polar orthorhombic HfO2 with Sn substituting for 6.25% of the cations, fully relaxed (zero stress), one Hf30Sn2O64 SQS realization, single ferroelectric domain, Voigt axes 1 ∥ long lattice vector and 3 ∥ P counted from fluorite by r2SCAN (remark: not checked against measurements) -> piezoelectric constant d33 -2.3 pm/V, piezoelectric constant d31 -6.3 pm/V, piezoelectric constant d32 -1.4 pm/V, piezoelectric constant d15 -4.9 pm/V, piezoelectric constant d24 5.4 pm/V, piezoelectric constant d33,f of a clamped film (along c) -4.08 pm/V
polar orthorhombic Hf0.5Zr0.5O2 doped with 6.25% Sc (cation-site basis) with both compensating (1.56%) and uncompensated (3.12%) vacancies on the O sites, fully relaxed (zero stress), one Hf15Zr15Sc2O61 SQS realization, single ferroelectric domain, Voigt axes 1 ∥ long lattice vector and 3 ∥ P counted from fluorite by r2SCAN+rVV10 (remark: not checked against measurements) -> piezoelectric constant d33 -3.3 pm/V, piezoelectric constant d31 -1.7 pm/V, piezoelectric constant d32 -2.2 pm/V, piezoelectric constant d15 -2.3 pm/V, piezoelectric constant d24 7.5 pm/V, piezoelectric constant d33,f of a clamped film (along c) -4.53 pm/V
polar orthorhombic HfO2 (space group 29) with cation-site Ni at 6.25% and compensating O vacancies on 3.12% of the O sublattice, fully relaxed (zero stress), one Hf30Ni2O62 SQS realization, single ferroelectric domain, Voigt axes 1 ∥ long lattice vector and 3 ∥ P counted from fluorite by r2SCAN+rVV10 (remark: not checked against measurements) -> piezoelectric constant d33 -1.1 pm/V, piezoelectric constant d31 -1.4 pm/V, piezoelectric constant d32 -1.9 pm/V, piezoelectric constant d15 -0.9 pm/V, piezoelectric constant d24 7.4 pm/V, piezoelectric constant d33,f of a clamped film (along c) -2.19 pm/V
polar orthorhombic Hf0.5Zr0.5O2 with Ce substituting for 9.38% of the cations, fully relaxed (zero stress), one Zr15Hf14Ce3O64 SQS realization, single ferroelectric domain, Voigt axes 1 ∥ long lattice vector and 3 ∥ P counted from fluorite by HSE06 (remark: not checked against measurements) -> piezoelectric constant d33 -1.9 pm/V, piezoelectric constant d31 -4.2 pm/V, piezoelectric constant d32 -1.8 pm/V, piezoelectric constant d15 -3.7 pm/V, piezoelectric constant d24 6.7 pm/V, piezoelectric constant d33,f of a clamped film (along c) -3.63 pm/V
polar orthorhombic (Pca21) ZrO2 with La on 6.25% of the cation sites and Nb on 6.25% of the cation sites, stress-free, one quasi-random Zr28La2Nb2O64 cell, single domain, axis 1 the long one and 3 along the polarization as counted from fluorite by HSE06 (remark: not checked against measurements) -> piezoelectric constant d33 -2.2 pm/V, piezoelectric constant d31 -7.7 pm/V, piezoelectric constant d32 -2.0 pm/V, piezoelectric constant d15 -5.6 pm/V, piezoelectric constant d24 8.6 pm/V, piezoelectric constant d33,f of a clamped film (along c) -4.61 pm/V
polar orthorhombic Hf0.5Zr0.5O2 (space group 29) with cation-site Mg at 6.25% and compensating O vacancies on 3.12% of the O sublattice, fully relaxed (zero stress), one Hf15Zr15Mg2O62 SQS realization, single ferroelectric domain, Voigt axes 1 ∥ long lattice vector and 3 ∥ P counted from fluorite by LDA (remark: not checked against measurements) -> piezoelectric constant d33 -1.6 pm/V, piezoelectric constant d31 1.4 pm/V, piezoelectric constant d32 -2.6 pm/V, piezoelectric constant d15 1.5 pm/V, piezoelectric constant d24 11.6 pm/V, piezoelectric constant d33,f of a clamped film (along c) -2.13 pm/V
polar orthorhombic ZrO2 whose cation sites are 6.25% Y and 3.12% Ge, with 1.56% of the O sites vacant to compensate, fully relaxed (zero stress), one Zr29Y2GeO63 SQS realization, single ferroelectric domain, Voigt axes 1 ∥ long lattice vector and 3 ∥ P counted from fluorite by r2SCAN (remark: not checked against measurements; functionals disagree widely) -> piezoelectric constant d33 -0.7 pm/V, piezoelectric constant d33,f of a clamped film (along c) -2.29 pm/V
wurtzite GaN carrying Be on the cation sublattice at 4.17% site occupancy and O on the anion sublattice at 4.17% site occupancy, 0 GPa, Ga46Be2N46O2 quasirandom supercell, single configuration, one polar domain by HSE06 (remark: the same calculation in r2SCAN+rVV10 missed its lab check) -> piezoelectric constant d33 2.6 pm/V, piezoelectric constant d31 -1.2 pm/V, piezoelectric constant d15 -2.3 pm/V, piezoelectric constant d33,f of a clamped film (along c) 2.09 pm/V
polar orthorhombic HfO2 (space group 29) with cation-site Yb at 12.5% and compensating O vacancies on 3.12% of the O sublattice, fully relaxed (zero stress), one Hf28Yb4O62 SQS realization, single ferroelectric domain, Voigt axes 1 ∥ long lattice vector and 3 ∥ P counted from fluorite by PBEsol (remark: not checked against measurements) -> piezoelectric constant d33 -1.0 pm/V, piezoelectric constant d31 3.1 pm/V, piezoelectric constant d32 -3.5 pm/V, piezoelectric constant d15 5.2 pm/V, piezoelectric constant d24 9.5 pm/V, piezoelectric constant d33,f of a clamped film (along c) -1.26 pm/V
wurtzite AlN alloyed with In and La at 8.33% and 8.33% of the cation sites, respectively, 0 GPa, Al40In4La4N48 quasirandom supercell, single configuration, one polar domain by r2SCAN+rVV10 (remark: this method missed its lab check) -> piezoelectric constant d33 6.3 pm/V, piezoelectric constant d31 -2.7 pm/V, piezoelectric constant d15 -5.4 pm/V, piezoelectric constant d33,f of a clamped film (along c) 4.51 pm/V
wurtzite GaN alloyed with Mg and Mo at 12.5% and 4.17% of the cation sites, respectively, 0 GPa, Ga40Mg6Mo2N48 quasirandom supercell, single configuration, one polar domain by PBEsol (remark: the same calculation in r2SCAN+rVV10 missed its lab check) -> piezoelectric constant d33 4.3 pm/V, piezoelectric constant d31 -2.0 pm/V, piezoelectric constant d15 -3.2 pm/V, piezoelectric constant d33,f of a clamped film (along c) 3.14 pm/V
polar orthorhombic Hf0.5Zr0.5O2 whose cation sites are 6.25% Y and 3.12% Ge, with 1.56% of the O sites vacant to compensate, fully relaxed (zero stress), one Zr15Hf14Y2GeO63 SQS realization, single ferroelectric domain, Voigt axes 1 ∥ long lattice vector and 3 ∥ P counted from fluorite by r2SCAN (remark: not checked against measurements; functionals disagree widely) -> piezoelectric constant d33 -0.7 pm/V, piezoelectric constant d33,f of a clamped film (along c) -2.30 pm/V
polar orthorhombic (Pca21) HfO2 with Gd on 6.25% of the cation sites and F on 3.12% of the anion sites, fully relaxed (zero stress), one Hf30Gd2O62F2 SQS realization, single ferroelectric domain, Voigt axes 1 ∥ long lattice vector and 3 ∥ P counted from fluorite by r2SCAN (remark: not checked against measurements) -> piezoelectric constant d33 -1.6 pm/V, piezoelectric constant d31 -3.9 pm/V, piezoelectric constant d32 -1.5 pm/V, piezoelectric constant d15 -3.4 pm/V, piezoelectric constant d24 7.1 pm/V, piezoelectric constant d33,f of a clamped film (along c) -3.19 pm/V
wurtzite AlN carrying Zn on the cation sublattice at 8.33% site occupancy and O on the anion sublattice at 8.33% site occupancy, 0 GPa, Al44Zn4N44O4 quasirandom supercell, single configuration, one polar domain by HSE06 (remark: the same calculation in r2SCAN+rVV10 missed its lab check) -> piezoelectric constant d33 5.3 pm/V, piezoelectric constant d31 -2.2 pm/V, piezoelectric constant d15 -2.8 pm/V, piezoelectric constant d33,f of a clamped film (along c) 4.01 pm/V
wurtzite GaN carrying Zn on the cation sublattice at 8.33% site occupancy and O on the anion sublattice at 8.33% site occupancy, 0 GPa, Ga44Zn4N44O4 quasirandom supercell, single configuration, one polar domain by HSE06 (remark: the same calculation in r2SCAN+rVV10 missed its lab check) -> piezoelectric constant d33 2.8 pm/V, piezoelectric constant d31 -1.4 pm/V, piezoelectric constant d15 -3.1 pm/V, piezoelectric constant d33,f of a clamped film (along c) 2.08 pm/V
polar orthorhombic Hf0.5Zr0.5O2 whose cation sites are 6.25% Y and 3.12% Ti, with 1.56% of the O sites vacant to compensate, fully relaxed (zero stress), one Zr15Hf14Y2TiO63 SQS realization, single ferroelectric domain, Voigt axes 1 ∥ long lattice vector and 3 ∥ P counted from fluorite by PBEsol (remark: not checked against measurements) -> piezoelectric constant d33 -1.7 pm/V, piezoelectric constant d31 -2.4 pm/V, piezoelectric constant d32 -2.3 pm/V, piezoelectric constant d15 -2.1 pm/V, piezoelectric constant d24 9.9 pm/V, piezoelectric constant d33,f of a clamped film (along c) -3.22 pm/V
wurtzite Al0.75Sc0.25N carrying Hf on the cation sublattice at 4.17% site occupancy and C on the anion sublattice at 4.17% site occupancy, 0 GPa, Al34Sc12Hf2C2N46 quasirandom supercell, single configuration, one polar domain by r2SCAN+rVV10 (remark: this method missed its lab check) -> piezoelectric constant d33 19.0 pm/V, piezoelectric constant d31 -6.8 pm/V, piezoelectric constant d15 -2.2 pm/V, piezoelectric constant d33,f of a clamped film (along c) 11.16 pm/V
wurtzite Al0.67Sc0.33N with Ti on 2.08% of the cation sites and C on 2.08% of the anion sites, stress-free, one quasi-random Al31Sc16TiCN47 cell, single domain by r2SCAN (remark: the same calculation in r2SCAN+rVV10 missed its lab check) -> piezoelectric constant d33 22.4 pm/V, piezoelectric constant d31 -8.0 pm/V, piezoelectric constant d15 -2.1 pm/V, piezoelectric constant d33,f of a clamped film (along c) 12.18 pm/V
wurtzite GaN with Zn on 6.25% of the cation sites and Mo on 2.08% of the cation sites, stress-free, one quasi-random Ga44Zn3MoN48 cell, single domain by LDA (remark: the same calculation in r2SCAN+rVV10 missed its lab check) -> piezoelectric constant d33 3.1 pm/V, piezoelectric constant d31 -1.6 pm/V, piezoelectric constant d15 -3.3 pm/V, piezoelectric constant d33,f of a clamped film (along c) 2.20 pm/V
wurtzite AlN alloyed with Mg and Ta at 16.7% and 8.33% of the cation sites, respectively, 0 GPa, Al36Mg8Ta4N48 quasirandom supercell, single configuration, one polar domain by PBEsol (remark: the same calculation in r2SCAN+rVV10 missed its lab check) -> piezoelectric constant d33 10.7 pm/V, piezoelectric constant d31 -4.0 pm/V, piezoelectric constant d15 -3.2 pm/V, piezoelectric constant d33,f of a clamped film (along c) 7.31 pm/V
wurtzite-type AlN with lanthanum substituted on 16.7% of the cation sites, 0 GPa, Al40La8N48 quasirandom supercell, single configuration, one polar domain by PBEsol (remark: the same calculation in r2SCAN+rVV10 missed its lab check) -> piezoelectric constant d33 7.2 pm/V, piezoelectric constant d31 -3.5 pm/V, piezoelectric constant d15 -8.1 pm/V, piezoelectric constant d33,f of a clamped film (along c) 4.65 pm/V
wurtzite ZnO alloyed with Na and In at 8.33% and 8.33% of the cation sites, respectively, 0 GPa, Zn40Na4In4O48 quasirandom supercell, single configuration, one polar domain by r2SCAN (remark: the same calculation in r2SCAN+rVV10 missed its lab check) -> piezoelectric constant d33 16.7 pm/V, piezoelectric constant d31 -7.7 pm/V, piezoelectric constant d15 -13.8 pm/V, piezoelectric constant d33,f of a clamped film (along c) 7.82 pm/V
polar orthorhombic Hf0.5Zr0.5O2 (space group 29) with cation-site Eu at 6.25% and compensating O vacancies on 1.56% of the O sublattice, fully relaxed (zero stress), one Hf15Zr15Eu2O63 SQS realization, single ferroelectric domain, Voigt axes 1 ∥ long lattice vector and 3 ∥ P counted from fluorite by r2SCAN+rVV10 (remark: not checked against measurements) -> piezoelectric constant d33 -2.8 pm/V, piezoelectric constant d31 -1.8 pm/V, piezoelectric constant d32 -2.9 pm/V, piezoelectric constant d15 -2.5 pm/V, piezoelectric constant d24 7.5 pm/V, piezoelectric constant d33,f of a clamped film (along c) -4.29 pm/V
polar orthorhombic ZrO2 (space group 29) with cation-site Gd at 6.25% and compensating O vacancies on 1.56% of the O sublattice, fully relaxed (zero stress), one Zr30Gd2O63 SQS realization, single ferroelectric domain, Voigt axes 1 ∥ long lattice vector and 3 ∥ P counted from fluorite by HSE06 (remark: not checked against measurements) -> piezoelectric constant d33 -0.7 pm/V, piezoelectric constant d31 -1.9 pm/V, piezoelectric constant d32 -2.9 pm/V, piezoelectric constant d15 -1.4 pm/V, piezoelectric constant d24 9.9 pm/V, piezoelectric constant d33,f of a clamped film (along c) -2.21 pm/V